Computed values

compound & case & functional & remark & result \\
\hline
CH3CH2OH* → CH2CH2OH* + H* on Rh(111) already carrying 9.9 × 10¹⁴ CO/cm² & lateral cell area: 1.01 nm² & harmonic transition-state theory on RPBE//rev-vdW-DF2 & the reactant is unbound in this method, so this means little & log10 of the rate constant of the forward reaction in s⁻¹ at 200 °C -4.3; log10 of the rate constant of the forward reaction in s⁻¹ at 300 °C -1.4; log10 of the rate constant of the forward reaction in s⁻¹ at 400 °C 0.6 \\
the reaction Ru(cod)(CO)3* + O* → Ru(cod)(CO)2* + CO2* on Ru(0001) & cod: 1,5-cyclooctadiene & harmonic transition-state theory on RPBE//rev-vdW-DF2 & a ligand is bound by another atom than usual; only an estimate, as no saddle converged & log10 of the site-normalized forward rate constant in s⁻¹ at unit coverages, 200 °C -4.9; log10 of the site-normalized forward rate constant in s⁻¹ at unit coverages, 300 °C -1.6; log10 of the site-normalized forward rate constant in s⁻¹ at unit coverages, 400 °C 0.7 \\
AlI* → Al* + I* on Mo(321) & - & harmonic transition-state theory on r2SCAN+rVV10//rev-vdW-DF2 & the same calculation in rev-vdW-DF2 missed its lab check on barriers & log10 of the rate constant of the forward reaction in s⁻¹ at 200 °C 11.2; log10 of the rate constant of the forward reaction in s⁻¹ at 300 °C 11.3; log10 of the rate constant of the forward reaction in s⁻¹ at 400 °C 11.5; log10 of the reverse rate coefficient in s⁻¹ per surface site at 300 °C, for unit coverages of the reacting species 8.0; log10 of the reaction probability per gas-surface collision at 300 °C 0.0 \\
reaction HBr* → Br* + H* on Si-terminated C54-TiSi2(111) precovered with 8.8 Br per nm² & lateral cell area: 1.36 nm² & harmonic transition-state theory on RPBE//rev-vdW-DF2 & the surface itself rearranges; an adsorbed state may be short-lived; the layer has a lower arrangement that the search missed; the layer rearranges into a higher form than its reference, and a lower one may exist; the search may have missed a lower arrangement of the layer; may include a further rebuilding of the surface; the layer is metastable & log10 of the rate constant of the forward reaction in s⁻¹ at 200 °C -0.2; log10 of the rate constant of the forward reaction in s⁻¹ at 300 °C 2.0; log10 of the rate constant of the forward reaction in s⁻¹ at 400 °C 3.6 \\
the reaction IrCl(CO)3* + AlH2* → Ir(CO)3* + AlH2Cl* on Ir(111) & - & harmonic transition-state theory on rev-vdW-DF2 & this method missed its lab check on barriers; a bond is so stretched that an adsorbate may be little more than its pieces & log10 of the site-normalized forward rate constant in s⁻¹ at unit coverages, 200 °C 9.6; log10 of the site-normalized forward rate constant in s⁻¹ at unit coverages, 300 °C 10.1; log10 of the site-normalized forward rate constant in s⁻¹ at unit coverages, 400 °C 10.5; log10 of the reverse rate coefficient in s⁻¹ per surface site at 300 °C, for unit coverages of the reacting species -1.3 \\